crystal	symmetry	case	functional	remark	valence band maximum below the vacuum level [eV]
Li2PbO3 (lithium metaplumbate)	-	(010) thin film, about 14 Å thick, with tin in place of the outermost lead	r2SCAN meta-GGA	-	6.1
TaSi2C3	#119	(1 0 0) surface plane, d_slab = 6.3 Å	DFT (PBEsol)	-	4.3
NaBaHgBi	#216	(1 1 0) surface plane, d_slab = 11.3 Å	r²SCAN+SOC	-	3.1
FrZnAs	#187	(11-20) surface plane, d_slab = 10.6 Å	MS0	-	3.2
Pb3SnSe4	#123	(1 1 0) surface plane, d_slab = 15.1 Å	HISS	-	4.5
CdHgZn2Te4	#8	(0 1 0) surface plane, d_slab = 4.4 Å	PBEsol+D3(BJ)	-	5.6
Li2O (lithium oxide)	#136	(1 0 0) surface plane, d_slab = 10.7 Å	optB88-vdW	-	3.2
WMoS2Se2	#12	2D form, 1 monolayer	r2SCAN meta-GGA	doubtful	5.4
Sn4TeS7	-	neutral vacancy on the Sn sublattice (VSn) (next to 6 S) in a sheet, supercell of 36 atoms	SCAN+rVV10	doubtful	6.5
BaHfP2	#166	(11-20) surface plane, d_slab = 3.9 Å	r2SCAN meta-GGA	-	3.9
Rb4OBr2	I4/mmm	(100) surface, 10.8 Å film	HSE06 hybrid DFT	-	3.1
SiP (silicon phosphide)	#160	2D form, 1 monolayer	PBEsol+D3(BJ)	-	6.1